DFT results

crystal	space group	theory	remark	enthalpy of formation [eV per atom]
Na$_2$MgZrSe$_4$	P2/m	SevenNet-l3i5 (machine-learned potential)	-	-1.29
Cs3KAg2As2	Pm	PBEsol	-	-0.36
Ba$_4$Ge$_3$O$_{10}$	I4/mmm	LDA	doubtful: it includes the strain energy of another functional's geometry	-2.66
CaVNiAs$_2$	I$\bar{4}$m2	MACE-MPA-0 (machine-learned potential)	-	-0.67
GaAl$_4$As$_2$N$_3$	C2	LDA	doubtful: it includes the strain energy of another functional's geometry	-0.88
KNa$_2$Sc$_3$Se$_6$	Cm	LAK	doubtful: it includes the strain energy of another functional's geometry	-1.75
MgTiIrAl	F$\bar{4}$3m	RPA@r2SCAN	-	-0.66
MgLa$_2$VO$_6$	R$\bar{3}$	PBEsol	-	-3.11
Pt2Br5ClI2	Cm	HSE06+D3(BJ)	-	-0.52
Sc$_2$GaN$_3$	Pmmm	r²SCAN	-	-1.46
Sr$_2$RuBO$_6$	Fm$\bar{3}$m	r²SCAN	not the ground state	-1.94
Nb2PtNi	I4/mmm	r²SCAN	-	-0.43
YNiB$_2$	Amm2	PBEsol	-	-0.34
Mg$_3$SeTe$_2$	I$\bar{4}$m2	LDA	-	-0.96
LaPtSi$_2$	R$\bar{3}$m	r²SCAN	-	-1.01
FrCs$_3$Br$_4$	Cmmm	PET-MAD-S 1.6 (machine-learned potential)	-	-2.08
Sn5Si3	Cm	HSE06	-	0.14
Ta$_2$NbSb	Ama2	HSE06	doubtful: it includes the strain energy of another functional's geometry	-0.31
AuCuCoSn	P3m1	r²SCAN	-	0.26
ScZrGa$_4$	F$\bar{4}$3m	r2SCAN+SOC	-	-0.55
CaCu2GeS4	I222	HSE06	-	-0.88
MgCd6O7	Imm2	TM	doubtful: it includes the strain energy of another functional's geometry	-1.24
BaSrZrNbO$_6$	F$\bar{4}$3m	OFR2	doubtful: it includes the strain energy of another functional's geometry	-3.18
Ag10SiGe	Imm2	PBEsol	-	0.06
Ga$_2$NP	Pmc2$_1$	PET-MAD-S 1.6+D3(BJ) (machine-learned potential)	-	-0.44
Bi$_2$LuO$_4$F	C2/m	rev-vdW-DF2	doubtful: it includes the strain energy of another functional's geometry	-2.31
ZrCuSn	P63/mmc	rSCAN	-	-0.41
Rb2TlInO4	P2/m	LDA	doubtful: it includes the strain energy of another functional's geometry	-1.59
Y$_3$InN	Pm$\bar{3}$m	HSE06	-	-1.14
La$_3$ZnCd	Cmcm	r²SCAN	-	-0.26
ScTi2Zn6	P6/mmm	HSE06	doubtful: it includes the strain energy of another functional's geometry	-0.21
Nb$_3$Pd	P4/mmm	PBEsol	-	-0.12